Computed values

transition-state theory on r²SCAN+rVV10 (no better than guessing on published processes) gives the initial uptake of tricarbonyl(trimethylenemethane)ruthenium after the inhibitor 3-hexyne (100 Pa; a layer with a one-molecule gap in each cell wherever it stays) on bare Ru(0001) vs. a-SiO₂ (4.1 OH/nm²) (10 Pa precursor partial pressure) (remark: this method missed its lab check on sticking probabilities; first steps on ideal surfaces, not a film's selectivity; one patch of a glass that a learned potential made; the limits are for a further step that takes 1 s or no time; the reference surface relaxed to a lower form; the slab has a lower form; this approach missed its lab check on selectivity; uptake on Ru(0001) is rough) a lower limit of log10 of the uptake-rate ratio Ru(0001)/SiO₂ at 250 °C of -3.7, a lower limit of log10 of the uptake-rate ratio Ru(0001)/SiO₂ at 350 °C of -2.9, an upper limit of log10 of the uptake rate on Ru(0001) over that on SiO₂ at 250 °C of -2.2 and an upper limit of log10 of the uptake rate on Ru(0001) over that on SiO₂ at 350 °C of 0.3.